tetragonal SrZn$_2$GeSi (100) surface (I4mm), t$_{film}$ = 8.7 Å; r2SCAN+SOC; electron work function: 3.37 eV
tetragonal ZrRhAu (100) surface (I4mm), t$_{film}$ = 8.5 Å; r2SCAN+SOC; electron work function: 3.88 eV
Fe$_7$Ni$_2$, (0001) surface slab, around 7 Å thick, {111} surface in the parent cubic setting, substitutional Co on the outermost Fe sites; HSE06 hybrid DFT; electron work function: 4.09 eV
tetragonal Zr$_5$GaSn$_2$ (100) surface (I4/mcm), t$_{film}$ = 11.1 Å; DFT (PBEsol); electron work function: 4.11 eV